Computed values

AuAgZn2 (Fm-3m), +0.8% biaxial strain in the (001) plane by BLYP => density of states within about 0.2 eV of the Fermi level 0.266 states/eV per atom, mean Fermi velocity 13.56 10⁵ m/s, mean in-plane stress, positive in tension -0.898 GPa
TiReS3Se (P3m1, trigonal) by MACE-MPA-0 (machine-learned potential) (remark: doubtful: it includes the strain energy of another functional's geometry) => energy of formation -0.6 eV per atom
Ta3VO10 (Pm, monoclinic), biaxially strained by +0.8% in the (001) plane by r2SCAN => longest distance from V to its first shell of neighbours 1.749 Å, strain normal to the (001) plane -0.691 %
InPS2 (P-6m2, hexagonal) by PBE => density of states within about 0.2 eV of the Fermi level 0.379 states/eV per atom, mean Fermi velocity 5.444 10⁵ m/s
Sc5GaN6 (P-6m2, hexagonal) by MACE-MPA-0+D3(BJ) (machine-learned potential) => energy of formation -1.7 eV per atom
La2BiAl3O9 (P-3m1, trigonal) by MACE-MPA-0 (machine-learned potential) => volume 11 Å³ per atom
YSc2GaN4 (P4/mmm, tetragonal) by mBJ => mean electron mass 0.37 electron masses
EuCdSTe (R3m, rhombohedral) by SCAN (remark: doubtful) => density of states within about 0.2 eV of the Fermi level 0.256 states/eV per atom, spin polarisation near the Fermi level 90.15 %
TaNbCN (P3m1, trigonal) by PET-MAD-S 1.6 (machine-learned potential) => bulk modulus 222 GPa
HfWC2 (Pmm2) by PET-MAD-S 1.6 (machine-learned potential) => energy of formation -0.3 eV per atom
MgHg3Sn2Se8 (C2) by AM05 => theoretical band gap 0.4 eV
NiCu (Pm-3m, cubic), in the unit cell of NiAl by PET-OMat-S (machine-learned potential) (remark: without LO-TO splitting) => top optical phonon 232 cm⁻¹
NbWO4 (Cmmm) by PBE => volume 12 Å³ per atom
MnP-type WP (Pnma), +1% uniaxial strain along [100] by PBE => longest distance from W to its first shell of neighbours 2.558 Å, mean transverse strain -0.282 %
hexagonal perovskite RbNiCl3, +1% uniaxial deformation along [0001] by PBE => largest spin moment on one atom 1.489 μB, energy relative to the unstrained cell 0.240 meV/atom, uniaxial stress, positive in tension 0.469 GPa [measured: unstrained RbNiCl3 (hexagonal, P63/mmc): ordered moment = 1.5 μB (for Ni, 4.2 K)]
ottemannite Sn2S3 (Pnma), +1.5% shear strain between [010] and [001] by PBE => theoretical smallest direct gap 0.521 eV